rhombohedral CaAl2As2O7 (No. 155) by DFT (r2SCAN) → shear modulus G 30 GPa, modulus of elasticity in tension 79 GPa
fluorite-type RaF2 by DFT (r2SCAN) → shear modulus G 22.2 GPa, modulus of elasticity in tension 59 GPa
tetragonal Ni4Cd (No. 87) by DFT (r2SCAN) → shear modulus G 60 GPa, modulus of elasticity in tension 161 GPa
orthorhombic Y3Cu9Al2 (No. 71) by DFT (r2SCAN) → shear modulus G 39 GPa, modulus of elasticity in tension 104 GPa
Ca5Co3Si4O16 (P-1) by r2SCAN+U → shear modulus G 52 GPa, modulus of elasticity in tension 134 GPa
monoclinic Ca2GaGeN (No. 11) by DFT (r2SCAN) → shear modulus G 43 GPa, modulus of elasticity in tension 104 GPa
monoclinic Ba(ClO3)2·H2O (No. 15) by DFT (r2SCAN) → shear modulus G 15 GPa, modulus of elasticity in tension 39 GPa
monoclinic Y5Mo2O12 (No. 12) by DFT (r2SCAN) → shear modulus G 78 GPa, modulus of elasticity in tension 203 GPa
orthorhombic Co13Ni3 (No. 38) by DFT (r2SCAN) → shear modulus G 100 GPa, modulus of elasticity in tension 261 GPa
chalcopyrite-type CuPN2 by r2SCAN+rVV10 → shear modulus G 108 GPa, modulus of elasticity in tension 280 GPa
chalcopyrite ZnGeP2 by r2SCAN+rVV10 → shear modulus G 55 GPa, modulus of elasticity in tension 137 GPa
ThUC2 (R-3m) by DFT (r2SCAN) → shear modulus G 74 GPa, modulus of elasticity in tension 189 GPa
tetragonal ordered Cd0.2Zn0.8Se (No. 119) by r2SCAN+rVV10 → shear modulus G 25 GPa, modulus of elasticity in tension 67.1 GPa
monoclinic Zn2Sn2Sb3N (No. 5) by DFT (r2SCAN) → shear modulus G 28.8 GPa, modulus of elasticity in tension 74 GPa
β-CdP2 (P43212) by DFT (r2SCAN) → shear modulus G 30 GPa, modulus of elasticity in tension 78 GPa
trigonal MgMn2I6 (No. 162) by r2SCAN+U+rVV10 → shear modulus G 11 GPa, modulus of elasticity in tension 27 GPa
MnP-type PdSi (Pnma) by DFT (r2SCAN) → shear modulus G 67 GPa, modulus of elasticity in tension 178 GPa
Mn3CoP4 (Pm) by DFT (r2SCAN) → shear modulus G 119 GPa, modulus of elasticity in tension 270 GPa
monoclinic BaSrSiO4 (No. 11) by r2SCAN+rVV10 → shear modulus G 23 GPa, modulus of elasticity in tension 61 GPa
clinopyroxene CaMnSi2O6 by r2SCAN+U → shear modulus G 58 GPa, modulus of elasticity in tension 147 GPa
Pb2SiSe4 (P21/c) by r2SCAN+rVV10 → shear modulus G 11.6 GPa, modulus of elasticity in tension 29 GPa
HfFeAl (Amm2) by DFT (r2SCAN) → shear modulus G 88 GPa, modulus of elasticity in tension 216 GPa
hexagonal Mn6Si2B (No. 189) by DFT (r2SCAN) → shear modulus G 104 GPa, modulus of elasticity in tension 247 GPa
Rh2Cd5 (Pbam) by DFT (r2SCAN) → shear modulus G 34.7 GPa, modulus of elasticity in tension 94 GPa